Simulation summary

## orthorhombic CaMgLa₂ (Pmm2)
r2SCAN+SOC results
N(E) within ~0.2 eV of EF: 1.187 states/eV per atom
average band velocity magnitude at EF: 2.994 10⁵ m/s